DFT results

- β-Si3N4(0001) with 6.0 NH2 and 6.0 NH per nm², surface N atom (bonded to 2 H and Si, and to Ga of the adsorbate; donating an H bond to N; level with the adsorbate-free surface's top heavy atom) beside the adsorbed product of the step N-H* + GaEt3 → N-GaEt2* + C2H6, coverage 0.67 per nm²: r2SCAN ΔSCF on r2SCAN+rVV10 geometries (remark: its lab check passed, but had no case like this; the product may have lower forms) BE(N 1s) relative to E_vac of the surface prior to adsorption (single-line experimental calibration) 402.78 eV, N 1s core-level shift with respect to the substrate line 2.36 eV, N 1s BE shift from the substrate line (initial-state part only) 1.69 eV, core-hole screening contribution to the N 1s BE shift relative to the substrate signal 0.67 eV
- Si(100)-(2×1), with one H on each dimer atom, N atom (in C12H30HfN3; bonded to 2 C and Hf; one of 3 alike) of the adsorbed product of the step Si-H* + Hf(NEt2)4 → Si-Hf(NEt2)3* + HNEt2, coverage 0.85 per nm²: r2SCAN ΔSCF on r2SCAN+rVV10 geometries (remark: its lab check passed, but had no case like this; the product may have lower forms) BE(N 1s) relative to E_vac of the surface prior to adsorption (single-line experimental calibration) 402.62 eV
- AlN(0001) with NH3 adsorbed on a quarter of the first-layer Al atoms and NH2 on all the others, surface N atom (bonded to 2 H, and to Si of the adsorbate; donating an H bond to N; 2.8 Å above the adsorbate-free surface's top heavy atom) beside reacted Si2Cl6 (split into Cl5H2NSi2 (with NH2 from the slab, with no bond to the surface) and Cl (on Al)), adsorbate coverage of 1.00 per nm²: r2SCAN ΔSCF on r2SCAN+rVV10 geometries (remark: its lab check passed, but had no case like this; the slab has an unscreened polarization field; the slab's own field lowers the top's lines by roughly 0.55 eV against the substrate's; other products may be lower) BE(N 1s) relative to E_vac of the surface prior to adsorption (single-line experimental calibration) 402.74 eV, N 1s core-level shift with respect to the substrate line 2.04 eV, N 1s BE shift from the substrate line (initial-state part only) 0.93 eV
- amorphous SiO2 with 4.1 OH per nm², N atom (in C8H26N4Zr; bonded to H, 2 C and Zr; donating an H bond to O; one of 2 alike) of reacted Zr(NMe2)4 (turned into C8H26N4Zr (with H2 from the slab, on O)), coverage 0.69 per nm²: PBEsol ΔSCF on r2SCAN+rVV10 geometries (remark: its lab check passed, but had no case like this; one small patch, and a learned potential made the glass; the surface is metastable, as it has a lower form; other products may be lower) BE(N 1s) relative to E_vac of the surface prior to adsorption (single-line experimental calibration) 405.38 eV
- Si-terminated bare CoSi2(111) surface (outermost trilayer Si-Co-Si), N atom (bonded to N) of intact adsorbed N2, adsorbate coverage of 0.91 per nm²: r2SCAN ΔSCF on r2SCAN+rVV10 geometries (remark: its lab check passed, but had no case like this) N 1s XPS peak position on a Fermi-referenced binding-energy scale calibrated with one measured line 398.79 eV
- clean (110) surface of RuAl, N atom (bonded to 2 C and Si, and to Ru of the surface; one of 2 alike) of intact adsorbed SiH(NMe2)3, adsorbate coverage of 1.00 per nm²: r2SCAN ΔSCF on r2SCAN+rVV10 geometries (remark: its lab check passed, but had no case like this; at best metastable, as a reacted form is lower; the hole is probably overscreened in this small cell) N 1s XPS peak position on a Fermi-referenced binding-energy scale calibrated with one measured line 399.70 eV
- clean W(110), N atom (bonded to 4 W of the surface) of reacted NO (split into N (on W) and O (on W)), adsorbate coverage of 0.88 per nm²: RPBE ΔSCF on r2SCAN+rVV10 geometries (remark: its lab check passed, but had no case like this; other products may be lower) N 1s XPS peak position on a Fermi-referenced binding-energy scale calibrated with one measured line 396.74 eV
- (0001) face of ruthenium with 25% of its hcp hollows filled by oxygen in a 2×2 superstructure, N atom (bonded to 2 C and Hf, and to Ru of the surface) of intact adsorbed HfCp(NMe2)3, adsorbate coverage of 0.99 per nm²: r2SCAN ΔSCF on r2SCAN+rVV10 geometries (remark: its lab check passed, but had no case like this) N 1s XPS peak position on a Fermi-referenced binding-energy scale calibrated with one measured line 398.02 eV
- bare a-InGaZnO4 surface, N atom (bonded to 2 C and Si, and to Ga of the surface; one of 2 alike) of intact adsorbed SiH(NMe2)3, adsorbate coverage of 0.86 per nm²: HSE06 ΔSCF on r2SCAN+rVV10 geometries (remark: its lab check passed, but had no case like this; one small patch, and a learned potential made the glass; at best metastable, as a reacted form is lower; a bond of the surface opens) BE(N 1s) relative to E_vac of the surface prior to adsorption (single-line experimental calibration) 405.17 eV
- hydroxylated monoclinic HfO2(-111) surface (2.3 terminal OH/nm², 2.3 bridging OH/nm²), N atom (in C9H17HfN2O3; bonded to 2 C and Hf, and to Hf of the surface; one of 2 alike) of the adsorbed product of the step O-Hf(C5H5)(NMe2)2* + O3 → O-Hf(NMe2)2(C5H5O3)* (earlier: HfCp(NMe2)3 binds at O-H and loses NMe2 as HNMe2), adsorbate coverage of 0.76 per nm²: HSE06 ΔSCF on r2SCAN+rVV10 geometries (remark: its lab check passed, but had no case like this; the product may have lower forms) BE(N 1s) relative to E_vac of the surface prior to adsorption (single-line experimental calibration) 403.16 eV
- clean (100) surface of TiN, surface N atom (bonded to 5 Ti, and to Hf of the adsorbate; 0.1 Å above the adsorbate-free surface's top heavy atom) beside intact adsorbed HfCl4, adsorbate coverage of 0.86 per nm²: r2SCAN ΔSCF on r2SCAN+rVV10 geometries (remark: its lab check passed, but had no case like this) N 1s XPS peak position on a Fermi-referenced binding-energy scale calibrated with one measured line 397.74 eV, N 1s core-level shift with respect to the substrate line 0.52 eV, N 1s BE shift from the substrate line (initial-state part only) 0.41 eV, core-hole screening contribution to the N 1s BE shift relative to the substrate signal 0.11 eV